{"compound": "Ti2Mn2Rh2GeSi", "space_group": "P-4m2", "method": "r2SCAN", "theoretical Eg (direct) [eV]": 0.53}